Calculated properties

ruthenium (space group P63/mmc, no. 194), O interstitial at the 1/3⟨11-20⟩(0001) edge dislocation, Burgers vector 1/3⟨11-20⟩, line along ⟨1-100⟩, glide plane (0001), one defect per 9.3 Å of line
functional: DFT-PBEsol
nearest-neighbor distance of O in the bulk: 1.86 Å
Löwdin charge of O in the bulk: -0.47 e

rhodium (space group Fm-3m, no. 225), O_i at the 1/2⟨110⟩ 60° dislocation, Burgers vector 1/2⟨110⟩, line along ⟨110⟩, glide plane (111), one defect per 8.0 Å of line
functional: DFT-PBEsol
nearest-neighbor distance of O in the bulk: 1.89 Å
Löwdin charge of O in the bulk: -0.52 e

tantalum (space group Im-3m, no. 229), 1/2⟨111⟩ screw dislocation with an O interstitial, Burgers vector 1/2⟨111⟩, line along ⟨111⟩, one defect per 8.5 Å of line
functional: DFT-PBEsol
shortest bond length of O at the dislocation core: 2.07 Å
Löwdin Q(O), core site: -0.49 e
distance of the lowest-energy site from the dislocation core centre: 3.8 Å
excess Voronoi cell volume at its preferred segregation site in the solute-free core: 1.2 %

silicon (space group Fd-3m, no. 227), interstitial oxygen atom at a 90° Shockley partial dislocation, Burgers vector 1/6⟨112⟩, line along ⟨110⟩, glide plane (111), core structure: glide set, with the single-period reconstruction, one defect per 15.4 Å of line
functional: DFT (r2SCAN)
nearest-neighbor distance of O in bulk, q = 0: 1.61 Å
q_Löwdin(O), bulk, defect charge 0: -0.81 e
relaxation volume Ω_rel in the bulk for charge state 0: 12.3 Å^3

silicon carbide (space group P63mc, no. 186), O_C at the Si-core 90° Shockley partial in the basal plane, 4H polytype, Burgers vector 1/3⟨1-100⟩, line along ⟨11-20⟩, glide plane (0001), core structure: glide set, with the double-period reconstruction, one defect per 12.3 Å of line
functional: DFT (r2SCAN)
nearest-neighbor distance of O in bulk, q = +2: 2 Å
q_Löwdin(O), bulk, defect charge +2: -0.68 e

gallium nitride (space group P63mc, no. 186), N-site O at an a+c mixed threading dislocation (TMD), Burgers vector 1/3⟨11-23⟩, line along [0001], glide plane (1-100), lowest core structure found, one defect per 10.4 Å of line
functional: DFT (r2SCAN)
nearest-neighbor distance of O in bulk, q = +1: 2.03 Å
q_Löwdin(O), bulk, defect charge +1: -0.66 e

molybdenum (space group Im-3m, no. 229), O_i at the ⟨100⟩ edge dislocation, Burgers vector ⟨100⟩, line along ⟨011⟩, glide plane (011), one defect per 8.9 Å of line
functional: DFT-PBEsol
nearest-neighbor distance of O in the bulk: 1.93 Å
Löwdin charge of O in the bulk: -0.56 e

germanium (space group Fd-3m, no. 227), interstitial oxygen atom at a 30° Shockley partial dislocation, Burgers vector 1/6⟨112⟩, line along ⟨110⟩, glide plane (111), core structure: glide set, with its core atoms paired along the line, one defect per 16.1 Å of line
functional: DFT (r2SCAN)
O nearest-neighbour distance at the dislocation core (q = 0): 1.79 Å
Loewdin partial charge of the oxygen atom at the dislocation core, for overall defect charge 0: -0.73 e
distance of the lowest-energy site from the dislocation core centre, charge state 0: 2.4 Å
excess Voronoi volume of its most stable site in the clean dislocation core, for charge state 0: 5.2 %